{"compound": "monoclinic Ca₂CrZrO₆", "space_group": "P2₁/c, #14", "method": "r²SCAN+U", "bulk modulus K [GPa]": 179}